Calculated properties

formula  space group  theory  volume [Å³ per atom]
La2Au3Al4Ge  P4mm  r2SCAN  20.8
CdAl4Sb4S  Cm  r²SCAN+rVV10  28.2
ZnSc2O4  Fd-3m  HSE06  11.9
HfAs  P213  r2SCAN  18.6